RPA@PBEsol gives hcp rhodium [P63/mmc, #194] (remark: doubtful: it includes the strain energy of another functional's geometry) an energy relative to the fcc structure of 69.72 meV/atom.

r²SCAN+D3(BJ)-ATM predicts that hcp argon has an energy relative to the fcc structure of -0.01 meV/atom.

GFN1-xTB (tight binding) gives bcc ruthenium an energy relative to the fcc structure of 540.6 meV/atom.